Simulation summary

formula	case	functional	shortest N–Al bond length between adsorbate and surface [angstrom]	shortest C–Al bond length between adsorbate and surface [angstrom]	longest C–N bond in the adsorbed species [angstrom]	length of the C–C bond in the adsorbed state [angstrom]
HMe-amd adsorbed on Al-terminated NiAl(100)	HMe-amd: N,N'-dimethylacetamidine	rev-vdW-DF2	2.01	2.13	1.53	1.52